First-principles data

Compound, Space group, Case, Functional, Remark, Result
Ba4CaF10, I4/m, "neutral Ba vacancy, 30-atom cell", HSE06 hybrid DFT, -, computed largest energy gap near the Fermi level 5.104 eV; computed energy of the lowest unoccupied state relative to the highest occupied state 2.970 eV; net magnetic moment of the simulation cell (spin only) 2 μB; maximum local spin moment 0.513 μB
NiIr3Si2, "P-4m2, tetragonal", -, r2SCAN meta-GGA, -, lattice parameter a 3.915 Å; unit cell dimension c 5.549 Å
ZrCu2Na2S4, "C2/m, monoclinic", -, AM05, doubtful: it includes the strain energy of another functional's geometry, ΔHf -1.04 eV per atom
ordered InSe0.75S0.25, -, 2D slab, vdW-DF-C09, doubtful, hole effective mass (harmonic mean over directions) 4.393 mₑ